{"formula": "amorphous-phase Ga2O3", "case": "O atom (bonded to 3 Ga; 2.31 Å from the defect) at interstitial H (charge -1; as H on metal; nearest metals Ga at 1.6 Å, Ga at 1.9 Å, Ga at 2.8 Å, Ga at 2.9 Å and Ga at 2.9 Å)", "xc": "DFT (r2SCAN)", "remark": "not checked against measurements; a learned potential made the glass; usually not the lowest form at this charge; without the cell's charged background, about 0.2 eV higher per unit of positive charge; with the core hole its sign may differ", "initial-state O 1s binding energy relative to the average for oxygen in the defect-free film [eV]": -0.05, "defect-induced initial-state shift in the O 1s binding energy of the same atom [eV]": 0.13}
{"formula": "amorphous InGaO_x (In/Ga = 1/1)", "case": "O atom (bonded to 2 In and 1 Ga; 2.65 Å from the defect) at interstitial H (charge -1; as H on metal; nearest metals Ga at 1.8 Å, In at 2.0 Å, In at 2.7 Å, In at 3.1 Å and In at 3.4 Å)", "xc": "DFT (r2SCAN)", "remark": "not checked against measurements; a learned potential made the glass; usually not the lowest form at this charge; includes a lasting rearrangement of the glass; without the cell's charged background, about 0.2 eV higher per unit of positive charge; with the core hole its sign may differ", "initial-state O 1s binding energy relative to the average for oxygen in the defect-free film [eV]": 0.04, "defect-induced initial-state shift in the O 1s binding energy of the same atom [eV]": 0.15}
{"formula": "amorphous-phase InGaZnO4", "case": "O atom (bonded to 2 In and 1 Zn; 2.44 Å from the defect) at interstitial H (charge -1; as a hydroxyl; nearest metals Zn at 2.3 Å, Zn at 2.5 Å, Zn at 2.6 Å, In at 2.7 Å and Ga at 3.3 Å)", "xc": "DFT (r2SCAN)", "remark": "not checked against measurements; a learned potential made the glass; it may ionize in a larger cell; metals trap two of the electrons, and in HSE06 such forms are almost never as stable as charge +1; without the cell's charged background, about 0.2 eV higher per unit of positive charge; with the core hole its sign may differ", "initial-state O 1s binding energy relative to the average for oxygen in the defect-free film [eV]": -0.70, "defect-induced initial-state shift in the O 1s binding energy of the same atom [eV]": -0.24}
{"formula": "amorphous In-Ga-Zn oxide (In:Ga:Zn = 1:3:2)", "case": "O atom (bonded to 1 In, 1 Ga and 1 Zn; 2.21 Å from the defect) at interstitial H (charge -1; as a hydroxyl; nearest metals Zn at 2.4 Å, Zn at 2.5 Å, Ga at 2.5 Å, Zn at 2.8 Å and In at 3.1 Å)", "xc": "DFT (r2SCAN)", "remark": "not checked against measurements; a learned potential made the glass; metals trap two of the electrons, and in HSE06 such forms are almost never as stable as charge +1; includes a lasting rearrangement of the glass; without the cell's charged background, about 0.2 eV higher per unit of positive charge; with the core hole its sign may differ", "initial-state O 1s binding energy relative to the average for oxygen in the defect-free film [eV]": -0.34, "defect-induced initial-state shift in the O 1s binding energy of the same atom [eV]": -0.07}
{"formula": "amorphous In-Ga-Zn-O (In:Ga:Zn = 4:2:3)", "case": "O atom (bonded to 2 In and 2 Zn; 3.23 Å from the defect) at interstitial H (charge +1; as a hydroxyl; nearest metals In at 2.6 Å, In at 2.7 Å, Zn at 2.9 Å, In at 3.2 Å and In at 3.3 Å)", "xc": "DFT (r2SCAN)", "remark": "not checked against measurements; a learned potential made the glass; without the cell's charged background, about 0.2 eV higher per unit of positive charge; with the core hole its sign may differ", "initial-state O 1s binding energy relative to the average for oxygen in the defect-free film [eV]": 0.51, "defect-induced initial-state shift in the O 1s binding energy of the same atom [eV]": 0.44}
{"formula": "amorphous GaZnO_x (Ga/Zn = 1/5)", "case": "O atom (bonded to 3 Zn; 3.91 Å from the defect) at interstitial H (charge -1; as a hydroxyl; nearest metals Zn at 2.4 Å, Zn at 2.4 Å, Zn at 2.4 Å, Ga at 2.9 Å and Zn at 2.9 Å)", "xc": "DFT (r2SCAN)", "remark": "not checked against measurements; a learned potential made the glass; metals trap two of the electrons, and in HSE06 such forms are almost never as stable as charge +1; without the cell's charged background, about 0.2 eV higher per unit of positive charge; with the core hole its sign may differ", "initial-state O 1s binding energy relative to the average for oxygen in the defect-free film [eV]": -0.22, "defect-induced initial-state shift in the O 1s binding energy of the same atom [eV]": 0.14}
{"formula": "amorphous InGaO_x (In/Ga = 2/1)", "case": "O atom (bonded to 1 In and 2 Ga; to 2 In and 2 Ga without the defect; 2.98 Å from the defect) at interstitial H (charge -1; as H on metal; nearest metals Ga at 1.5 Å, Ga at 2.6 Å, Ga at 2.9 Å, In at 2.9 Å and In at 3.3 Å)", "xc": "DFT (r2SCAN)", "remark": "not checked against measurements; a learned potential made the glass; usually not the lowest form at this charge; includes a lasting rearrangement of the glass; without the cell's charged background, about 0.2 eV higher per unit of positive charge; with the core hole its sign may differ", "initial-state O 1s binding energy relative to the average for oxygen in the defect-free film [eV]": -0.17, "defect-induced initial-state shift in the O 1s binding energy of the same atom [eV]": -0.20}
{"formula": "amorphous In2O3", "case": "O atom (neighbours In at 2.06 Å (which has 4 O), In at 2.21 Å (4 O), In at 2.24 Å (5 O); 2.84 Å from the defect) at an O vacancy (charge 0; the missing O was bonded to 3 In; nearest metals In at 1.7 Å, In at 2.0 Å, In at 2.6 Å, In at 3.8 Å and In at 3.8 Å)", "xc": "DFT (r2SCAN)", "remark": "not checked against measurements; a learned potential made the glass; it may ionize in a larger cell; with the core hole its sign may differ", "initial-state O 1s binding energy relative to the average for oxygen in the defect-free film [eV]": 0.20, "defect-induced initial-state shift in the O 1s binding energy of the same atom [eV]": 0.41}
{"formula": "amorphous In-Ga-Zn-O (In:Ga:Zn = 2:1:3)", "case": "O atom (bonded to 1 In, 1 Ga and 1 Zn; 3.81 Å from the defect) at an O vacancy (charge +2; the missing O was bonded to 1 In and 2 Zn; nearest metals Zn at 2.2 Å, Zn at 2.3 Å, In at 2.4 Å, Zn at 3.1 Å and In at 3.1 Å)", "xc": "DFT (r2SCAN)", "remark": "not checked against measurements; a learned potential made the glass; without the cell's charged background, about 0.2 eV higher per unit of positive charge; with the core hole its sign may differ", "initial-state O 1s binding energy relative to the average for oxygen in the defect-free film [eV]": -0.59, "defect-induced initial-state shift in the O 1s binding energy of the same atom [eV]": -0.36}
{"formula": "amorphous InZnO_x (In/Zn = 1/1)", "case": "O atom (neighbours Zn at 1.87 Å (which has 4 O), Zn at 2.01 Å (5 O), In at 2.18 Å (6 O), In at 2.18 Å (6 O)), defect-free, quenched sample 3", "xc": "DFT (r2SCAN)", "remark": "not checked against measurements; a learned potential made the glass", "initial-state O 1s binding energy relative to the average for oxygen in the defect-free film [eV]": 0.44}
{"formula": "amorphous In-Ga-Zn-O (In:Ga:Zn = 3:1:2)", "case": "O atom (bonded to 3 In and 1 Ga; 3.08 Å from the defect) at an O vacancy holding one H (charge -1; as H on metal; the missing O was bonded to 2 In, 1 Ga and 1 Zn; nearest metals Ga at 1.9 Å, Zn at 1.9 Å, In at 2.1 Å, In at 2.3 Å and In at 3.7 Å)", "xc": "DFT (r2SCAN)", "remark": "not checked against measurements; a learned potential made the glass; metals trap two of the electrons, and in HSE06 such forms are almost never as stable as charge +1; without the cell's charged background, about 0.2 eV higher per unit of positive charge; with the core hole its sign may differ", "initial-state O 1s binding energy relative to the average for oxygen in the defect-free film [eV]": 0.56, "defect-induced initial-state shift in the O 1s binding energy of the same atom [eV]": 0.07}
{"formula": "amorphous Ga-Zn oxide (Ga:Zn = 1:1)", "case": "O atom (bonded to 1 Ga and 3 Zn; 3.30 Å from the defect) at interstitial H (charge -1; as a hydroxyl; nearest metals Zn at 2.5 Å, Ga at 2.6 Å, Zn at 2.6 Å, Zn at 2.6 Å and Zn at 2.6 Å)", "xc": "DFT (r2SCAN)", "remark": "not checked against measurements; a learned potential made the glass; it may ionize in a larger cell; metals trap two of the electrons, and in HSE06 such forms are almost never as stable as charge +1; includes a lasting rearrangement of the glass; without the cell's charged background, about 0.2 eV higher per unit of positive charge; with the core hole its sign may differ", "initial-state O 1s binding energy relative to the average for oxygen in the defect-free film [eV]": -0.03, "defect-induced initial-state shift in the O 1s binding energy of the same atom [eV]": -0.09}